DFT results

Task: estimate the DD-PBE0 on HSE06 geometries result for the As vacancy in gallium(III) arsenide (charge 0, spin 1/2, about Cs symmetry, nucleus: As with 4 Ga at 2.44 to 2.51 Å, 5.99 Å from the atom with the most spin, mean of 2 alike) (remark: this charge is never the stable one; the isotropic part lacks core polarization).
Answer: Fermi contact hyperfine constant of ⁷⁵As 115 MHz and b(⁷⁵As) (anisotropic hf term, A∥ = a + 2b) 6.71 MHz